First-principles data

Q: What does r²SCAN+U+rVV10 give for Rb$_{2}$MnCl$_{6}$ (#225)?
A: The density is 3.13 g cm⁻³ and the signed distance to the hull of all other phases (positive above) is -36 meV per atom.

Q: What does r²SCAN give for SrPb$_{3}$O$_{6}$ (#146)?
A: The density is 8.85 g cm⁻³, the signed distance to the hull of all other phases (positive above) is 38 meV per atom and the cohesive energy of the solid is 4.21 eV per atom.

Task: estimate the r²SCAN result for SrHg(SCN)4 (I222).
Answer: density 2.82 g cm⁻³, signed distance to the hull of all other phases (positive above) 273 meV per atom and cohesive energy of the solid 4.67 eV per atom

Task: estimate the r²SCAN+rVV10 result for Mg$_{3}$PbO (#221).
Answer: density 5.93 g cm⁻³, signed distance to the hull of all other phases (positive above) 203 meV per atom, cohesive energy of the solid 3.38 eV per atom and DOS at the Fermi level 0.08 per eV per atom

Task: estimate the r²SCAN result for La3Po4 (Cmmm).
Answer: density 7.22 g cm⁻³, signed distance to the hull of all other phases (positive above) 17 meV per atom, cohesive energy of the solid 4.46 eV per atom and DOS at the Fermi level 0.40 per eV per atom

Measurements on Na2Te (Fm-3m) find a density of 2.9 g/cm³ and a cohesive energy of 2.52 eV per atom (heats of formation).
Q: What does r²SCAN+rVV10 give for Na2Te (Fm-3m)?
A: The density is 3.04 g cm⁻³, the signed distance to the hull of all other phases (positive above) is -202 meV per atom and the cohesive energy of the solid is 2.69 eV per atom.

Task: estimate the r²SCAN result for Ca$_{4}$P$_{2}$I (#166).
Answer: density 2.58 g cm⁻³, signed distance to the hull of all other phases (positive above) 50 meV per atom, cohesive energy of the solid 3.71 eV per atom and DOS at the Fermi level 0.19 per eV per atom

Q: What does r²SCAN give for Zr$_{2}$Pt (#139)?
A: The density is 10.49 g cm⁻³, the signed distance to the hull of all other phases (positive above) is 47 meV per atom, the cohesive energy of the solid is 6.47 eV per atom and the DOS at the Fermi level is 0.48 per eV per atom.

Q: What does PBEsol give for BaSn3Sb4 (Pm-3m)?
A: The density is 6.45 g cm⁻³ and the DOS at the Fermi level is 0.98 per eV per atom.

Q: What does r²SCAN+rVV10 give for SrCu (#194)?
A: The density is 4.10 g cm⁻³, the signed distance to the hull of all other phases (positive above) is -25 meV per atom, the cohesive energy of the solid is 3.09 eV per atom and the DOS at the Fermi level is 0.50 per eV per atom.

Q: What does rev-vdW-DF2 give for RbCuO (Cmcm)?
A: The density is 3.87 g cm⁻³ and the signed distance to the hull of all other phases (positive above) is 13 meV per atom.

When TaS (phase not stated) is measured, the density is 9.2 g/cm³.
Task: estimate the PBEsol result for tantalum monosulfide (#187).
Answer: density 11.79 g cm⁻³ and DOS at the Fermi level 0.59 per eV per atom